* Mo5Sn (P4/nmm): r²SCAN, with faces that a learned potential relaxed and DFT didn't 5 nm particle formation energy from slabs optimized with a machine learning potential rather than DFT 0.350 eV per atom
* LaSb3SnTi3 (Fmmm): r²SCAN, with faces that a learned potential relaxed and DFT didn't 5 nm particle formation energy from slabs optimized with a machine learning potential rather than DFT -0.527 eV per atom
* Al2PbS4 (I422): PBEsol, with faces that a learned potential relaxed and DFT didn't 5 nm particle formation energy from slabs optimized with a machine learning potential rather than DFT -0.853 eV per atom
* TmGaO3 (P63cm): r²SCAN, with faces that a learned potential relaxed and DFT didn't 5 nm particle formation energy from slabs optimized with a machine learning potential rather than DFT -2.943 eV per atom